crystal & symmetry & case & theory & result \\
\hline
Ca$_{3}$EuCl$_{4}$F$_{4}$ & P4mm, No. 99 & - & r²SCAN & density ρ 3.83 g cm⁻³; energy relative to the most stable decomposition products 6 meV per atom; cohesive energy 4.94 eV/atom \\
Ca$_{7}$Sc$_{2}$O$_{10}$ & Cmcm, No. 63 & - & r²SCAN & density ρ 3.55 g cm⁻³; energy relative to the most stable decomposition products 48 meV per atom; cohesive energy 6.03 eV/atom \\
Mg30HgZnSe32 & Pm-3m & - & r2SCAN+rVV10 & density ρ 4.50 g cm⁻³; energy relative to the most stable decomposition products 22 meV per atom; cohesive energy 3.63 eV/atom \\
Rh$_{3}$InBi$_{2}$ & P6/mmm, No. 191 & - & r2SCAN+rVV10 & density ρ 11.32 g cm⁻³; energy relative to the most stable decomposition products 142 meV per atom; cohesive energy 4.37 eV/atom; N(E$_{F}$) 0.37 per eV per atom \\
InGeTe$_{2}$ & R-3m, No. 166 & - & r2SCAN+rVV10 & density ρ 6.60 g cm⁻³; energy relative to the most stable decomposition products 91 meV per atom; cohesive energy 3.12 eV/atom; N(E$_{F}$) 0.38 per eV per atom \\
Ra$_{2}$P$_{2}$S$_{6}$ & C2/m, No. 12 & non-spin-polarized & r2SCAN+rVV10 & density ρ 4.69 g cm⁻³; cohesive energy 4.24 eV/atom \\
La$_{2}$Nd$_{4}$SiTe$_{5}$ & P-3m1, No. 164 & - & rev-vdW-DF2 & density ρ 6.64 g cm⁻³; energy relative to the most stable decomposition products 65 meV per atom; N(E$_{F}$) 0.47 per eV per atom \\
MgNi$_{10}$Pt$_{17}$Ag$_{8}$ & P-3m1, No. 164 & - & r²SCAN & density ρ 15.15 g cm⁻³; cohesive energy 4.78 eV/atom; N(E$_{F}$) 0.641 per eV per atom \\
Pt$_{4}$Cu$_{3}$Sb & R-3m, No. 166 & - & r²SCAN & density ρ 15.33 g cm⁻³; energy relative to the most stable decomposition products 115 meV per atom; cohesive energy 4.74 eV/atom; N(E$_{F}$) 0.60 per eV per atom \\
Li$_{17}$MnN$_{6}$ & Pmmm, No. 47 & - & r²SCAN & density ρ 1.62 g cm⁻³; energy relative to the most stable decomposition products 45 meV per atom; cohesive energy 2.89 eV/atom \\
Ru$_{2}$MnGe & Fm-3m, No. 225 & - & r²SCAN & density ρ 10.29 g cm⁻³; energy relative to the most stable decomposition products -156 meV per atom; cohesive energy 5.28 eV/atom; N(E$_{F}$) 0.52 per eV per atom \\
Sn2SF2 & I4/mmm & - & r2SCAN+rVV10 & density ρ 5.67 g cm⁻³; energy relative to the most stable decomposition products 196 meV per atom; cohesive energy 3.83 eV/atom \\
BiO2 & P21/c & - & r²SCAN & density ρ 9.00 g cm⁻³; energy relative to the most stable decomposition products 17 meV per atom; cohesive energy 3.74 eV/atom \\
ErTi$_{31}$C$_{31}$H & C2/m, No. 12 & - & r²SCAN & density ρ 5.10 g cm⁻³; energy relative to the most stable decomposition products 28 meV per atom; N(E$_{F}$) 0.17 per eV per atom \\
Ti$_{2}$W$_{3}$O$_{13}$ & C222$_{1}$, No. 20 & - & r2SCAN+U & density ρ 5.92 g cm⁻³; energy relative to the most stable decomposition products 117 meV per atom; N(E$_{F}$) 0.10 per eV per atom \\
NbGeAs & P4/nmm, No. 129 & - & r²SCAN & density ρ 7.82 g cm⁻³; energy relative to the most stable decomposition products 22 meV per atom; cohesive energy 4.90 eV/atom; N(E$_{F}$) 0.31 per eV per atom \\
PdGeTe$_{3}$ & R-3m, No. 166 & non-spin-polarized & r2SCAN+rVV10 & density ρ 7.21 g cm⁻³; cohesive energy 3.43 eV/atom; N(E$_{F}$) 0.595 per eV per atom \\
BaFeRh3As3 & Cmme & - & r²SCAN & density ρ 7.93 g cm⁻³; energy relative to the most stable decomposition products 83 meV per atom; cohesive energy 4.60 eV/atom; N(E$_{F}$) 0.37 per eV per atom \\
KLaTi$_{3}$Bi$_{3}$Sb$_{2}$ & C2/m, No. 12 & - & r2SCAN+rVV10 & density ρ 7.36 g cm⁻³; cohesive energy 3.97 eV/atom; N(E$_{F}$) 0.60 per eV per atom \\
GaAl$_{6}$Sb$_{7}$ & I-4m2, No. 119 & - & r2SCAN+rVV10 & density ρ 4.42 g cm⁻³; energy relative to the most stable decomposition products 1 meV per atom; cohesive energy 3.45 eV/atom \\
Ba$_{3}$Sc$_{2}$Cu$_{6}$In$_{2}$O$_{5}$ & Pmm2, No. 25 & - & PBEsol & density ρ 6.52 g cm⁻³; energy relative to the most stable decomposition products 77 meV per atom; N(E$_{F}$) 0.21 per eV per atom \\
Mn$_{4}$GeSb & P4mm, No. 99 & - & r²SCAN & density ρ 6.62 g cm⁻³; energy relative to the most stable decomposition products 25 meV per atom; cohesive energy 3.38 eV/atom; N(E$_{F}$) 0.38 per eV per atom \\
Pb$_{2}$HfO$_{6}$ & Pbcn, No. 60 & - & r²SCAN & density ρ 9.63 g cm⁻³; energy relative to the most stable decomposition products 17 meV per atom; cohesive energy 5.12 eV/atom \\
MgBe$_{3}$SiN$_{4}$ & P2$_{1}$/m, No. 11 & - & r²SCAN & density ρ 3.12 g cm⁻³; energy relative to the most stable decomposition products 96 meV per atom; cohesive energy 5.29 eV/atom \\
CoGaAs & R-3m, No. 166 & - & PBEsol & density ρ 7.69 g cm⁻³; energy relative to the most stable decomposition products 104 meV per atom; N(E$_{F}$) 0.48 per eV per atom \\
BaLa$_{2}$Ni$_{3}$Sn$_{6}$ & Cmcm, No. 63 & - & r²SCAN & density ρ 7.40 g cm⁻³; energy relative to the most stable decomposition products 16 meV per atom; cohesive energy 4.25 eV/atom; N(E$_{F}$) 0.46 per eV per atom \\
PaPd6Sn & #225 & - & r²SCAN & density ρ 12.25 g cm⁻³; energy relative to the most stable decomposition products 30 meV per atom; cohesive energy 4.88 eV/atom; N(E$_{F}$) 0.71 per eV per atom \\
B20 manganese monogermanide & - & - & r²SCAN & density ρ 7.40 g cm⁻³; cohesive energy 3.62 eV/atom; N(E$_{F}$) 0.409 per eV per atom \\
KCa4Hg2TlC16 & C2/m & - & r2SCAN+rVV10 & density ρ 4.45 g cm⁻³; energy relative to the most stable decomposition products 47 meV per atom; cohesive energy 5.86 eV/atom; N(E$_{F}$) 0.24 per eV per atom \\
BaHfN$_{2}$ & R-3m, No. 166 & - & r²SCAN & density ρ 9.16 g cm⁻³; cohesive energy 5.87 eV/atom; N(E$_{F}$) 0.043 per eV per atom \\
orthorhombic LaYO3 & Pnma & - & r²SCAN & density ρ 6.00 g cm⁻³; energy relative to the most stable decomposition products 16 meV per atom; cohesive energy 7.07 eV/atom \\
MgMo$_{3}$Te$_{4}$ & P-1, No. 2 & - & r²SCAN & density ρ 6.75 g cm⁻³; cohesive energy 3.89 eV/atom \\